crystal; symmetry; system; functional; remark; result
C10H4F3NO2S; P21/c, monoclinic; -; TASK; doubtful; reciprocal of the direction-averaged inverse hole effective mass 5.781 mₑ
KFeAlH6; P312, trigonal; -; MS2; doubtful; reciprocal of the direction-averaged inverse hole effective mass 8.549 mₑ
NaSbO3; Cmcm; -1% uniaxial strain along [010]; r²SCAN; -; "reciprocal of the direction-averaged inverse hole effective mass 1.407 mₑ; strain energy 1.136 meV per atom; axial stress under uniaxial loading (tensile positive) -3.019 GPa"
Ba2AgSbO6; I4/m, tetragonal; -; PBEsol; doubtful: two programs disagree under PBEsol; reciprocal of the direction-averaged inverse hole effective mass 2.232 mₑ
ZnCd4Se2Te3; Cm, monoclinic; keeping the ZnHg4Se2Te3 lattice; PBEsol; doubtful: the gap is so narrow that the bands may be inverted; reciprocal of the direction-averaged inverse hole effective mass 0.422 mₑ
K2PdS2; Cmc21, orthorhombic; -; PBEsol; doubtful; reciprocal of the direction-averaged inverse hole effective mass 1.453 mₑ
ZrOs2Sn; Fm-3m, cubic; -; optB86b-vdW; -; "reciprocal of the direction-averaged inverse hole effective mass 0.133 mₑ; VRH shear modulus G 87.03 GPa; Young's modulus (Voigt–Reuss–Hill average) 231.7 GPa; C11 307.9 GPa; C12 189.0 GPa"
GaAlSTeSe; P1, triclinic; -; r²SCAN; -; "reciprocal of the direction-averaged inverse hole effective mass 0.618 mₑ; median energy of optical transitions 5.505 eV"